DFT results

* anti-CdI2-type Ti₂O(01-12) surface (space group P-3m1): r2SCAN work function 3.6 eV
* AcCuSb₂(105) surface (space group I4/mmm): PBEsol work function 3.9 eV
* Mg2Ti5C2N5 (space group Immm), (010) surface: r2SCAN work function 3.6 eV
* YMg₅(21-2) surface (space group P2₁/m): r2SCAN work function 3.7 eV
* Zr₅Ge₄(100) surface (space group P4₁2₁2): r2SCAN work function 4.0 eV
* Na₃PtAg₂Sn₃(111) surface (space group Pnma): r2SCAN work function 3.4 eV
* SnGe₄(301) surface (space group I4₁/a): r2SCAN+rVV10 work function 4.6 eV
* Ta₂V₂WMo₂As₂(001) surface (space group I4/mmm): r2SCAN+rVV10 work function 4.8 eV
* Hf₂ZrN(100) surface (space group Cmmm): r2SCAN work function 4.1 eV
* Zr₂Si(332) surface (space group I4/mcm): r2SCAN+rVV10 work function 4.0 eV
* RhAl(210) surface (space group P2₁3): r2SCAN work function 4.7 eV
* B2 TiRe(411) surface: r2SCAN work function 3.9 eV
* BaLaPd4GeSi3 (space group P21/m), (103) surface: PBEsol work function 3.5 eV
* RbRh₂Sb₂(001) surface (space group I4/mmm): r2SCAN+rVV10 work function 1.4 eV
* YTh2 (space group P6/mmm), (11-22) surface: r2SCAN work function 3.2 eV
* Na₅Ta₁₂N₂₀(201) surface (space group C2/m): r2SCAN work function 2.9 eV
* gamma-MoNi₃(100) surface, no spin: r2SCAN work function 5.1 eV
* Pt₂CuB(110) surface (space group Cmcm): r2SCAN work function 4.8 eV
* Hf₁₀Ge₇(10-10) surface (space group P-31m): r2SCAN work function 4.5 eV
* Sc₂InS₄(310) surface (space group Fd-3m): r2SCAN work function 4.1 eV
* Pr₂Tm₃Ru₂(111) surface (space group C2/c): r2SCAN work function 2.8 eV
* YO(01-12) surface (space group R-3m): r2SCAN+rVV10 work function 2.8 eV
* V₃Ni₆Al(101) surface (space group P2₁/m): r2SCAN work function 4.3 eV
* VRe₃C₂(10-10) surface (space group P6₃/mmc): PBEsol work function 4.9 eV
* Ni3AuN (space group Pm-3m), (111) surface: r2SCAN work function 5.3 eV
* Hf4AgHg2N2 (space group P2/m), (001) surface: r2SCAN work function 4.3 eV
* Ho₃Pt₂(111) surface (space group P4/mbm): r2SCAN work function 3.5 eV
* LaZrAs(001) surface (space group P4/nmm): r2SCAN work function 2.6 eV
* FeIr₂Be(111) surface (space group Fm-3m): r2SCAN work function 5.0 eV
* LaCu₃Al₂(201) surface (space group Cmmm): r2SCAN work function 3.7 eV
* In₂Zr₆P₃S₆(001) surface (space group C2/m): r2SCAN work function 4.0 eV
* Cu₁₁Au₇Si₂(100) surface (space group C2): r2SCAN work function 4.9 eV